DFT results

- a single Co adatom on Cu(100) with Pb in a quarter of its top layer: r2SCAN+rVV10 (remark: this method missed its lab check on metal adatoms; the added element's arrangement is assumed; one such structure, met by chance) E_ads (free-atom reference) after it has entered or rearranged the surface -4.028 eV
- isolated W adatom on a pseudomorphic Cu monolayer on Rh(111): DFT-PBEsol (remark: the same calculation in r2SCAN+rVV10 missed its lab check on metal adatoms; the added element's arrangement is assumed; one such structure, met by chance) E_ads (free-atom reference) after it has entered or rearranged the surface -7.732 eV